First-principles data

- MgRh4Zn3 (R-3m): LDA density of states within about 0.2 eV of the Fermi level 0.759 states/eV per atom
- BiTeS2O (P4/nmm): r²SCAN density of states within about 0.2 eV of the Fermi level 0.158 states/eV per atom
- MoCuAl4 (#123): PBEsol density of states within about 0.2 eV of the Fermi level 0.448 states/eV per atom, shear modulus (Hill average) 28.17 GPa, Young's modulus (Hill average) 77.70 GPa, elastic constant C11 118.3 GPa, elastic constant C12 111.2 GPa, elastic constant C13 87.22 GPa
- Nb4Mo (110) surface (#87), 10.3 Å thick film: HISS density of states within about 0.2 eV of the Fermi level 0.750 states/eV per atom